Compound  Case  Theory  Remark  Result
WOI2* on Si-terminated t-WSi2(112)  -  optB88-vdW//rev-vdW-DF2  the same calculation in rev-vdW-DF2 missed its lab check; the surface itself rearranges; some starts fell apart, so it may be short-lived  adsorption energy E_ads (negative = bound) -4.64 eV; formation energy relative to W(s), HI(g), H2O(g) and H2(g) -3.45 eV
SiMe2(NMe2)2 adsorbed on amorphous Si2N2O with 1.7 NH2, 3.4 OH and 3.4 NH per nm²  molecularly adsorbed at 0.85 per nm²  r²SCAN+rVV10  not checked against measurements; one small patch, and a learned potential made the glass; the surface is metastable, as it has a lower form  adsorption energy (negative if bound) -0.90 eV
BF3 adsorbate on a bare β-Ga2O3(010) slab  molecularly adsorbed at 0.73 per nm²  r²SCAN+rVV10  not checked against measurements; the surface is metastable, as it has a lower form  adsorption energy (negative if bound) -2.54 eV
ZnMe2 adsorbed on amorphous Al2O3 with 7.2 OH per nm²  coverage 0.90 per nm², intact  HSE06-D3//r²SCAN+rVV10  not checked against measurements; one small patch, and a learned potential made the glass; the surface is metastable, as it has a lower form  adsorption energy (negative if bound) -0.91 eV
N2H4/α-quartz SiO2(0001), geminal silanol density 9.7 nm⁻²  molecularly adsorbed at 0.70 per nm²  rev-vdW-DF2//r²SCAN+rVV10  the same calculation in r2SCAN+rVV10 missed its lab check  adsorption energy (negative if bound) -0.68 eV
AlMe3 adsorbed on β-Si3N4(10-10) with 4.5 NH2 and 4.5 NH per nm²  molecularly adsorbed at 0.76 per nm²  ωB97M-V//r²SCAN+rVV10  not checked against measurements; counts from the monomer, though the vapour can be largely dimers  adsorption energy (negative if bound) -1.63 eV
N2H4 adsorbed on Rh(111)  -  rev-vdW-DF2  this method missed its lab check  adsorption energy E_ads (negative = bound) -1.56 eV; formation energy relative to NH3(g) and H2(g) 0.33 eV
H2S on bare NiSi(010), Miller indices referred to the Pnma cell with b as the short axis  molecularly adsorbed at 0.89 per nm²  RPBE  not checked against measurements; the thin slab distorts; the surface is metastable, as it has a lower form; at best metastable, as a reacted form is lower in r2SCAN+rVV10; a bond of the surface opens  adsorption energy (negative if bound) -0.41 eV
CH3CHCH2 adsorbed on Si-terminated IrSi(011) (axes b < a < c)  -  r²SCAN+rVV10//rev-vdW-DF2  the same calculation in rev-vdW-DF2 missed its lab check  adsorption energy E_ads (negative = bound) -1.44 eV; formation energy relative to CH4(g) and H2(g) 1.73 eV
CH3OH adsorbate on (021)-oriented C49 TiSi2 terminated by its Si plane (lattice constants a < c < b)  -  RPBE//rev-vdW-DF2  the same calculation in rev-vdW-DF2 missed its lab check  adsorption energy E_ads (negative = bound) -0.06 eV; formation energy taking CH4(g), H2O(g) and H2(g) as reference states 1.23 eV
Si(100)-(2×1) with one Cl on each dimer atom and adsorbed SiH3Cl  molecularly adsorbed at 0.85 per nm²  HSE06-D3//r²SCAN+rVV10  not checked against measurements  adsorption energy (negative if bound) -0.25 eV
XeF2 adsorbate on a fluorinated m-ZrO2(-111) slab, 18.0 F atoms/nm²  molecularly adsorbed at 0.75 per nm²  RPBE-D3//r²SCAN+rVV10  not checked against measurements; the surface is metastable, as it has a lower form; a bond of the surface opens  adsorption energy (negative if bound) -0.51 eV